According to DFT (r2SCAN), CaMg2Ag3 [P4/mmm] has a volume per atom of 20.3 A^3/atom.
According to DFT (r2SCAN), V11Cr [Cmmm] has a PDOS(EF) of vanadium 3d orbitals per eV per atom of V of 1.18 and a PDOS(EF) of chromium 3d orbitals per eV per atom of Cr of 0.84.
According to r²SCAN+rVV10, C4H6ClN3Zn [#14] has an average electron effective mass of 4.00 m_e.
At the DFT (r2SCAN) level, LaPt4Zn6 [P-6m2] shows a reflectance at 450 nm of 56 %, a reflectance at 550 nm of 67 %, a reflectance at 633 nm of 70 % and a reflectance at 650 nm of 70 %.
At the hybrid DFT (HSE06) level, Ra2TeF2 [I4/mmm] shows a calculated Eg of 3.39 eV.
According to r²SCAN+rVV10, sodium lanthanum indium chloride (NaLaIn2Cl6) [#146] has an energy offset between the first and second valence bands of 0.01 eV.
According to hybrid DFT (HSE06), rubidium potassium chromium chloride (Rb3K3CrCl8) [#12] has a calculated direct gap Eg^dir of 3.42 eV.
At the DFT (r2SCAN) level, the Pd-Cu compound Pd3Cu [#44] shows an electron occupation of the 4d subshell per palladium atom of 9.3, a centre of gravity of the occupied Pd 4d states with respect to the Fermi energy of -2.60 eV, an electron occupation of the 3d subshell per copper atom of 9.8 and a centre of gravity of the occupied Cu 3d states with respect to the Fermi energy of -1.89 eV.
At the r²SCAN+U+rVV10 level, sodium thallium iron chloride (NaTlFeCl5) [#15] shows a calculated Eg of 2.00 eV.
At the DFT (r2SCAN) level, calcium rhenium oxide (Ca11Re4O24) [#80] shows a Drude plasma energy ħΩ_p of 0.38 eV, an rms band velocity at the Fermi level of 0.80 ×10⁵ m/s, a ρ0 × λ of 324 ×10⁻¹⁶ Ω m², a minimum plasma energy ħω_p of 0.37 eV, a highest plasma frequency ωp in any direction of 0.39 eV and an electrical resistivity times electron mean free path (ρ·λ) for transport along the best axis of 308 ×10⁻¹⁶ Ω m².
At the DFT (r2SCAN) level, the Yb-Lu-Rh compound YbLuRh4 [#216] shows a calculated Eg of 0.00 eV.
At the DFT (r2SCAN) level, the La-Au-Sn compound LaAuSn [#194] shows a Fermi-level DOS including spin-orbit effects of 0.25 per eV per atom.